{"formula": "O vacancy near the a-Al2O3/SnO(001) interface", "case": "a-Al2O3 side, 4.9 Å from interface 2, site with 3 Al nearest neighbors", "xc": "HISS", "remark": "one site in one model; one charge is only metastable; the same calculation in HSE06 missed its lab check", "transition level above valence band of SnO (+1/0) [eV]": -0.12}
{"formula": "aluminum nitride", "case": "point defect Ir_Al, charge +1, spin 1/2, about C1 symmetry, nucleus: Al with 4 N at 1.88 to 1.89 Å, 3.23 Å from the atom with the most spin", "xc": "DD-PBE0 on HSE06 geometries", "quadrupole coupling eQVzz/h of ²⁷Al [MHz]": 2.80, "net spin on the atom (in its Voronoi cell) [electrons]": 0.013}